Calculated properties

- Zr4GaC2P (space group P-6m2): PET-OMAD-S (machine-learned potential) E_f -1.00 eV per atom